DFT results

amorphous InGaZnO4, O vacancy (charge +1; the missing O was bonded to 2 Ga and 1 Zn; nearest metals Ga at 2.3 Å, Zn at 2.7 Å, Ga at 3.2 Å, Ga at 3.3 Å and Zn at 3.5 Å)
functional: HSE
remark: not checked against measurements; a learned potential made the glass
energy relative to the average of the states with one more and one fewer electron (positive means this form is never stable): 0.85 eV